Computed values

1. monoclinic TiNb₂TaC₄ (space group P2/m), hafnium atom occupying a tantalum lattice site (HfTa), 1 of 4 replaced: DFT (PBEsol) substitution energy -0.49 eV
2. AgAl6 (space group C2/m), Mg substituting for Ag, 1 in 4: DFT (PBEsol) (remark: doubtful) substitution energy 0.03 eV
3. β-Si₃N₄, germanium atom occupying a nitrogen lattice site (GeN) (site 1 of 2), 1 of 16 replaced: DFT (r2SCAN) (remark: doubtful: it includes the strain energy of another functional's geometry) substitution energy 7.68 eV
4. trigonal Pt₃TeSe₅ (space group P3m1), gallium atom occupying a platinum lattice site (GaPt) (site 2 of 3), 1 of 12 replaced: rev-vdW-DF2 substitution energy -0.41 eV
5. wurtzite BN, aluminum atom occupying a boron lattice site (AlB), 1 of 24 replaced: DFT (PBE) substitution energy 2.23 eV
6. hexagonal ZrMoS₄ (space group P-6m2), bromine atom occupying a sulfur lattice site (BrS) (next to 3 Zr), 1 of 16 replaced: PBE+D3(BJ) substitution energy -0.36 eV
7. InGaZnO4 (space group R3m), Pb substituting for Ga, 1 in 4: DFT (PBE) substitution energy 3.63 eV
8. Cu2NF (space group P-4m2), O substituting for N, 1 in 8: DFT (PBEsol) substitution energy -2.22 eV
9. trigonal Ga₅AlAs₆ (space group P3m1), indium atom occupying a gallium lattice site (InGa) (site 3 of 5), 1 of 20 replaced: PBE+D3 (remark: doubtful: it includes the strain energy of another functional's geometry) substitution energy 0.40 eV
10. trigonal TiSiC₂ (space group P3m1), antimony atom occupying a silicon lattice site (SbSi) (site 1 of 2), 1 of 8 replaced: WC (remark: doubtful: it includes the strain energy of another functional's geometry) substitution energy 2.63 eV
11. face-centered cubic Pd, gallium on a lattice site (GaPd), 1 of 27 replaced: PET-OMAD-S (machine-learned potential) substitution energy -2.05 eV
12. CoAl₂O₄ spinel, manganese atom occupying a cobalt lattice site (MnCo), 1 of 4 replaced: vdW-DF (remark: doubtful: it includes the strain energy of another functional's geometry) substitution energy -1.62 eV
13. Zn7S4Se2Te (space group R3m), Bi substituting for Zn (site 5 of 7), 1 in 21: AM05 (remark: doubtful: it includes the strain energy of another functional's geometry) substitution energy 2.42 eV
14. hexagonal WSTe (space group P-6m2), nitrogen atom occupying a sulfur lattice site (NS), 1 of 8 replaced: rev-vdW-DF2 substitution energy 1.67 eV
15. rhombohedral Hf₃ZrMo₂N₆ (space group R3), lead atom occupying a zirconium lattice site (PbZr), 1 of 4 replaced: DFT (PBEsol) substitution energy 5.66 eV
16. CaHgGeSe3 (space group P-6), Al substituting for Ge, 1 in 6: DFT (r2SCAN) substitution energy -1.49 eV
17. tetragonal Lu₂CaS₄ (space group I4₁/amd), zinc atom occupying a calcium lattice site (ZnCa), 1 of 4 replaced: DFT (PBE) substitution energy 2.79 eV
18. 4H-ZnS (space group P6₃mc), cadmium atom occupying a zinc lattice site (CdZn) (site 1 of 2), 1 of 16 replaced: MACE-MPA-0 (machine-learned potential) substitution energy 0.51 eV
19. trigonal Ga₂AsSb (space group P3m1), silicon atom occupying a gallium lattice site (SiGa) (next to 3 As and 1 Sb), 1 of 18 replaced: MACE-MPA-0 (machine-learned potential) substitution energy 1.03 eV
20. monoclinic Sn₄S₇Se (space group Pm), antimony atom occupying a tin lattice site (SbSn) (site 4 of 4), 1 of 8 replaced: PET-OMat-S+D3(BJ) (machine-learned potential) substitution energy 0.96 eV
21. ZrPtSi (space group Pnma), Cu substituting for Pt, 1 in 8: PET-OMat-S+D3(BJ) (machine-learned potential) substitution energy 1.70 eV
22. spinel Ge₃N₄, selenium atom occupying a nitrogen lattice site (SeN), 1 of 16 replaced: DFT (r2SCAN) (remark: doubtful: it includes the strain energy of another functional's geometry) substitution energy 4.25 eV
23. BaLaAuSi3 (space group Amm2), As substituting for Si (site 1 of 6), 1 in 12: DFT-LDA substitution energy -0.68 eV
24. orthorhombic Mg₂Zn₂S₃Te (space group Amm2), gallium atom occupying a zinc lattice site (GaZn), 1 of 8 replaced: PET-OMAD-S (machine-learned potential) substitution energy 0.90 eV
25. TiVSi4 (space group P21/m), Cr substituting for V, 1 in 4: DFT (r2SCAN) substitution energy 1.30 eV
26. cristobalite-type BPO₄ (space group I-4), silicon atom occupying a phosphorus lattice site (SiP), 1 of 5 replaced: SevenNet-0 (machine-learned potential) substitution energy 0.45 eV
27. RbAu (space group Pm-3m), Hg substituting for Au, 1 in 16: DFT (PBE) (remark: doubtful) substitution energy -0.11 eV
28. Pt3S2Se4 (space group C2/m), P substituting for S, 1 in 6: PBE+D3(BJ) substitution energy 0.21 eV
29. orthorhombic CdHg₃Se₂Te₂ (space group Cmm2), antimony atom occupying a tellurium lattice site (SbTe), 1 of 8 replaced: MACE-MPA-0 (machine-learned potential) substitution energy 0.86 eV
30. trigonal InGaN₂ (space group P3m1), oxygen atom occupying a nitrogen lattice site (ON) (next to 1 Ga and 3 In), ε_biaxial = +0.75%, strain plane (0001) in the ordered-cell basis, doping level 1/18: DFT-LDA substitution energy -2.10 eV
31. 3C-Ag, gold on a lattice site (AuAg), 1 of 27 replaced: SCAN (remark: doubtful: it includes the strain energy of another functional's geometry) substitution energy -0.30 eV
32. tetragonal ThTc₂Si₂ (space group I4/mmm), tin atom occupying a silicon lattice site (SnSi), ε_biaxial = +1.6%, strain plane (001) in the ordered-cell basis, doping level 1/10: DFT (PBEsol) substitution energy 1.69 eV